Calculated properties

crystal	space group	functional	remark	result
RbPbPrBr6	P-31c	hybrid DFT (HSE06)	4f levels left out	calculated direct band gap 4.94 eV
RbLi2ScCl6	R-3	r2SCAN+SOC	-	VB spin splitting 0.00 meV; k-linear spin-splitting coefficient of the valence band 0.00 eV Å; magnitude of the conduction-band spin splitting 0.00 meV; conduction-band spin-splitting coefficient α 0.00 eV Å
Li6CeU2N6	P-3, trigonal	DFT (r2SCAN)	-	magnetization M 0.27 Bohr magnetons per atom
Cr2Pd3Pt3	Pmmm, orthorhombic	DFT (r2SCAN)	-	average Bader volume of Cr 10.0 Å3; average Bader volume of Pd 15.2 Å3; average Bader volume of Pt 17.7 Å3
TaFeCoNi	Pmmm, orthorhombic	DFT (r2SCAN)	-	number of electrons in occupied 3d states per Ni atom 8.8; Ni 3d-band center vs. EF (occupied states) -2.59 eV
Zr2ON2	Cc, monoclinic	r2SCAN shifted to the HSE06 gap	-	threshold energy for direct absorption of 1 per micrometer 3.18 eV; calculated absorption edge offset above Eg 0.02 eV; threshold energy for direct absorption of 10 per micrometer 3.42 eV; direct optical absorption coefficient α at λ = 589 nm 0.00 per μm; maximum theoretical PV efficiency for a 0.5-micrometer-thick absorber (direct absorption only) 2.9 %
Rb3Bi(AsO4)2	P-3m1	r2SCAN shifted to the HSE06 gap+SOC	-	threshold energy for direct absorption of 1 per micrometer 4.31 eV; calculated absorption edge offset above Eg 0.75 eV; threshold energy for direct absorption of 10 per micrometer 4.63 eV; direct optical absorption coefficient α at λ = 589 nm 0.00 per μm; maximum theoretical PV efficiency for a 0.5-micrometer-thick absorber (direct absorption only) 0.0 %
MgCu3	P6_3/mmc, hexagonal	DFT (r2SCAN)	-	number of electrons in occupied 3d states per Cu atom 9.8; Cu 3d-band center vs. EF (occupied states) -3.14 eV
Y4SnTeSe2	P2/m, monoclinic	r2SCAN+rVV10	-	average Bader volume of Y 16.7 Å3; average Bader volume of Sn 40.2 Å3; average Bader volume of Te 39.5 Å3; average Bader volume of Se 33.1 Å3
CrNiRuGa	F-43m	DFT (r2SCAN)	-	real part of the dielectric function at 633 nm 8.8; ε2 at 633 nm 24
Ca2IrPd3As4	P-4m2, tetragonal	DFT (r2SCAN)	-	reflectance at 450 nm 32 %; reflectance at 550 nm 49 %; reflectance at 633 nm 62 %; reflectance at 650 nm 63 %
BiS	Cm	r2SCAN+rVV10	-	elastic stiffness constant C11 28.4 GPa; elastic stiffness constant C12 21.7 GPa; elastic stiffness constant C13 18.0 GPa; elastic stiffness constant C22 118 GPa; elastic stiffness constant C23 39.6 GPa; elastic stiffness constant C33 53.5 GPa
SrBiCuS3	Cmcm, orthorhombic	DFT (r2SCAN)	-	shortest Cu–S distance 2.36 Å; shortest Bi–S distance 2.80 Å; shortest Sr–S distance 3.01 Å
Ba2PdAu	P4/mmm	DFT (r2SCAN)	-	density of states at the Fermi level 0.48 per eV per atom
FeMoTe2	P3m1, trigonal	r2SCAN+rVV10	-	elastic stiffness constant C11 140 GPa; elastic stiffness constant C12 52.8 GPa; elastic stiffness constant C13 10.3 GPa; elastic stiffness constant C33 42.7 GPa; elastic stiffness constant C44 9.9 GPa; elastic stiffness constant C14 1.7 GPa
Sc3Ag2Zn3	P-62m	DFT (r2SCAN)	-	density of states at the Fermi level 0.75 per eV per atom